DFT results

rhombohedral lithium niobite (LiNbO$_{2}$) in R3m, T = 300 K by DFT (r2SCAN) -> cubic anharmonicity of the forces at classical thermal amplitudes as a percentage of the harmonic term 11, % of heat-carrying phonon scattering from 4ph processes 18, 100 × κ$_{C}$/(κ$_{P}$ + κ$_{C}$) 1
trigonal CrSmTeO$_{6}$ in P$\bar{3}$1c, T = 300 K by r2SCAN+U -> cubic anharmonicity of the forces at classical thermal amplitudes as a percentage of the harmonic term 13, % of heat-carrying phonon scattering from 4ph processes 4, 100 × κ$_{C}$/(κ$_{P}$ + κ$_{C}$) 4
trigonal Bi$_{2}$CaSr$_{2}$ in P$\bar{3}$m1, T = 600 K by r2SCAN+rVV10 -> cubic anharmonicity of the forces at classical thermal amplitudes as a percentage of the harmonic term 28, % of heat-carrying phonon scattering from 4ph processes 18, 100 × κ$_{C}$/(κ$_{P}$ + κ$_{C}$) 19
tetragonal gallium sesquiselenide (Ga$_{2}$Se$_{3}$) in I4$_{1}$md, T = 600 K by r2SCAN+rVV10 -> cubic anharmonicity of the forces at classical thermal amplitudes as a percentage of the harmonic term 26, % of heat-carrying phonon scattering from 4ph processes 34, 100 × κ$_{C}$/(κ$_{P}$ + κ$_{C}$) 11
thenardite-type cadmium orthosilicate, T = 600 K by DFT (r2SCAN) -> cubic anharmonicity of the forces at classical thermal amplitudes as a percentage of the harmonic term 21, % of heat-carrying phonon scattering from 4ph processes 17, 100 × κ$_{C}$/(κ$_{P}$ + κ$_{C}$) 25
Na2Ca3Br8 in C2/m, at 300 K by r2SCAN+rVV10 -> cubic anharmonicity of the forces at classical thermal amplitudes as a percentage of the harmonic term 28, % of heat-carrying phonon scattering from 4ph processes 25, 100 × κ$_{C}$/(κ$_{P}$ + κ$_{C}$) 22
orthorhombic TiLu$_{2}$O$_{5}$ in Pnma, T = 300 K by DFT (r2SCAN) -> cubic anharmonicity of the forces at classical thermal amplitudes as a percentage of the harmonic term 14, % of heat-carrying phonon scattering from 4ph processes 3, 100 × κ$_{C}$/(κ$_{P}$ + κ$_{C}$) 8
cubic SnRhTa in F$\bar{4}$3m, T = 300 K by DFT (r2SCAN) -> cubic anharmonicity of the forces at classical thermal amplitudes as a percentage of the harmonic term 12, % of heat-carrying phonon scattering from 4ph processes 3, 100 × κ$_{C}$/(κ$_{P}$ + κ$_{C}$) 0.00